Computed values

## MgHgZn2O4 (I-42m)
PBEsol results
formation energy: -1.44 eV/atom

## indium gallium aluminum arsenide (In3GaAl2As6) (Cm), under biaxial strain of +2.4% in the (001) plane
HSE06 results
theoretical band gap: 0.93 eV

## Ag2MnSeO6 (R3), spin spiral with a rotation angle of 120°
HSE06 results
largest spin moment on one atom: 2.960 μB
energy relative to the parallel start: 2.314 meV per Mn atom

## La-Au-Cu-Ga compound LaAu2CuGa2 (P-3m1)
r2SCAN results
remark: doubtful: this method may have relaxed the cell to another structure than the given one
formation energy: -0.54 eV/atom

## Ba2SrFeSe6 (I4/m)
PBEsol results
density of states within about 0.2 eV of the Fermi level: 0.272 states/eV per atom
spin polarisation near the Fermi level: -64.42 %
largest spin moment on one atom: 3.056 μB

## Li-Ag compound Li7Ag2 (P-31m)
PBEsol+D3(BJ) results
density of states within about 0.2 eV of the Fermi level: 0.360 states/eV per atom

## magnesium titanium tin oxide (Mg4TiSnO8) (P-1), under biaxial strain of -1.5% in the (001) plane
HSE06 results
theoretical band gap: 4.35 eV

## Pd3GeSe5 (R3)
SevenNet-0 (machine-learned potential) results
formation energy: -0.30 eV/atom